At the PBE level, MoWTa (P3m1) shows a density of states within about 0.2 eV of the Fermi level of 0.479 states/eV per atom and a mean Fermi velocity of 7.079 10⁵ m/s.